Computed values

Within HSE, Co on Si's site in 3C-SiC in F-43m (net spin 0 μB at charge +1 and 1 μB at charge 0) (remark: a lower electronic state was found; such values missed their lab check) is found to have a reorganization energy in charge state +1, from the optimized geometry of charge state 0 of 0.42 eV, a Huang-Rhys parameter for charge state +1, from the relaxed geometry of charge state 0 of 6.0, an effective vibrational quantum ħΩ at charge +1 along the generalized coordinate Q between charge states +1 and 0 of 64 meV, a reorganization energy in charge state 0, from the optimized geometry of charge state +1 of 0.41 eV, a Huang-Rhys parameter for charge state 0, from the relaxed geometry of charge state +1 of 6.0 and an effective vibrational quantum ħΩ at charge 0 along the generalized coordinate Q between charge states +1 and 0 of 62 meV.